Computed values

NaBaP in P-62m was studied in HSEsol, where its ΔH_f equals -0.91 eV per atom.
Ca2MgAg in Fm-3m was studied in r2SCAN, where its volume per atom equals 27.8 A^3/atom.